{"compound": "O6SiSr2Ti", "space_group": "No. 11", "method": "DFT-r2SCAN", "calculated bandgap [eV]": 2.96}
{"compound": "OS", "space_group": "No. 144", "method": "r²SCAN+rVV10", "calculated direct band gap [eV]": 1.85}
{"compound": "O2V(M1)", "space_group": "No. 14", "system": "u: 2.9, bands: r2scan, kelvin: 600", "method": "r²SCAN+DMFT on the frontier bands at 600 K with U = 2.9 eV, paramagnetic", "screened local moment along a single axis in paramagnetic frontier-band DMFT [Bohr magnetons]": 1}
{"compound": "Mn2Sc2O7", "space_group": "Fd-3m", "method": "DFT-r2SCAN", "modulus of rigidity (G) [GPa]": 132, "modulus of elasticity [GPa]": 333}
{"compound": "LaRhSe", "space_group": "No. 194", "method": "r²SCAN+rVV10", "magnetic moment per atom [μB/atom]": 0.00}
{"compound": "BaGe6Ir6KNaSr", "space_group": "No. 99", "method": "DFT-r2SCAN", "density ρ [g cm⁻³]": 9.25, "formation energy with respect to competing phases [meV per atom]": 14, "cohesive energy (E_coh) [eV/atom]": 5.07, "Fermi-level density of states [per eV per atom]": 0.26}
{"compound": "BaO9Sr2Tc3", "space_group": "No. 139", "method": "HSEsol", "mean atomic volume [Å3/atom]": 12.2}
{"compound": "BeB10C4", "space_group": "C2", "system": "(001) surface", "method": "DFT-r2SCAN", "remark": "may be polar", "surface energy per unit area [J m-2]": 2.37}
{"compound": "COsTa2", "space_group": "No. 194", "method": "DFT-r2SCAN", "formation energy from the elements [eV/atom]": -0.44}
{"compound": "Li2Ba4ScOsO6F6", "space_group": "I4/mmm", "method": "r²SCAN+rVV10", "magnetic moment per atom [μB/atom]": 0.00}
{"compound": "NbO6V2", "space_group": "No. 12", "method": "r²SCAN+U", "density ρ [g cm⁻³]": 4.32, "formation energy with respect to competing phases [meV per atom]": 8}
{"compound": "C9S", "space_group": "No. 12", "method": "r²SCAN+rVV10", "mean atomic volume [Å3/atom]": 10.4}
{"compound": "AsCd", "space_group": "No. 61", "method": "DFT-r2SCAN", "bulk elastic modulus [GPa]": 59}
{"compound": "MnTi2", "space_group": "No. 139", "method": "DFT-r2SCAN", "maximum atomic magnetic moment μ_max [Bohr magnetons]": 0.62, "volume magnetization μ0M [T]": 0.30, "magnitude of the spin polarisation P at the Fermi energy [%]": 57, "FM stabilisation energy against the most favourable competing order [meV per magnetic atom]": -27}
{"compound": "Cu4ErGe4Y3", "space_group": "No. 186", "method": "r²SCAN+rVV10", "formation energy from the elements [eV/atom]": -0.78}
{"compound": "MgO4SnZr", "space_group": "No. 62", "method": "r²SCAN+rVV10", "calculated bandgap [eV]": 0.42}